First-principles data

Within harmonic transition-state theory on rev-vdW-DF2, the reaction CH3CH2OH* → CH2CH2OH* + H* on Ir(111) precovered with 1.9 hfac per nm² (1.61 nm² cell, hfac: hexafluoroacetylacetonate) (remark: this method missed its lab check on clean surfaces' barriers; any barrier to entering the layer is left out) is found to have a base-10 logarithm of the reaction probability per incident gas molecule at 300 °C, if not blocked by the layer of -0.9.
the reaction Rh(EtCp)(cod)* → Rh(cyclo[CH2CH2CHCHCH2CHCHCH])(EtCp)* + H* on Rh(211) precovered with 11.2 H per nm² (1.78 nm² cell, cod: 1,5-cyclooctadiene) was studied in harmonic transition-state theory on optB88-vdW//rev-vdW-DF2 (remark: the same calculation in rev-vdW-DF2 missed its lab check on clean surfaces' barriers; the barrier may be too high, as the path starts above the reactants' lowest state; may be too fast, as any rise to the separated fragments isn't counted), where its base-10 logarithm of the reaction probability per incident gas molecule at 300 °C, if not blocked by the layer equals 0.0.
Within harmonic transition-state theory on r2SCAN+rVV10//rev-vdW-DF2, the reaction Mo((CH3)3CN)2Cl2* → Mo(CH3C(CH2)(CH3)N)((CH3)3CN)Cl2* + H* on Mo(110) precovered with 5.7 CH3 per nm² (periodic surface cell of 1.75 square nanometres) (remark: the same calculation in rev-vdW-DF2 missed its lab check on clean surfaces' barriers; may be too fast, as any rise to the separated fragments isn't counted) is found to have a base-10 logarithm of the reaction probability per incident gas molecule at 300 °C, if not blocked by the layer of 0.0.
Within harmonic transition-state theory on rev-vdW-DF2, the reaction Ru(cymene)(tmm)* → Ru(cyclo[C(CH(CH3)2)CHCHC(CH2)CHCH])(tmm)* + H* on Ru(0001) precovered with 7.5 CO per nm² (1.59 nm² cell, cymene: p-cymene, tmm: trimethylenemethane) (remark: this method missed its lab check on clean surfaces' barriers; any barrier to entering the layer is left out; may be too fast, as any rise to the separated fragments isn't counted) is found to have a base-10 logarithm of the reaction probability per incident gas molecule at 300 °C, if not blocked by the layer of 0.0.